DFT results

1. HfN4Sc3 in Pm-3m: r2SCAN shear modulus G 184 GPa, modulus of elasticity in tension 437 GPa
2. Pd3Te(310) in I-4: r2SCAN+rVV10 (remark: perhaps lowered by a distortion) E_surf 1.01 J m⁻²
3. Zn2SnGeP4 in I-4: HSE06 a-axis lattice thermal conductivity at 300 K (BTE, HSE06) 33.00 W m⁻¹ K⁻¹, lattice thermal conductivity along the b axis at 300 K from the Boltzmann transport equation with HSE06 33.00 W m⁻¹ K⁻¹, HSE06 lattice thermal conductivity κ_lat in the c direction at 300 K from the phonon Boltzmann equation 32.86 W m⁻¹ K⁻¹, thermal-conductivity-weighted median phonon mean free path at 300 K from HSE06 BTE calculations 454.0 nm, average lattice thermal conductivity without isotope scattering at 300 K from the Boltzmann transport equation using HSE06 35.68 W m⁻¹ K⁻¹, proportion of heat-carrying phonon scattering due to 4-phonon interactions at 300 K (Peierls-Boltzmann equation, HSE06 hybrid functional) 9.5 %
4. ordered Mg0.25Cd0.25Zn0.5O in I-42m: r2SCAN calculated density 5.39 g/cm³, decomposition energy (negative if stable) 72 meV/atom, cohesive energy (E_coh) 3.94 eV atom⁻¹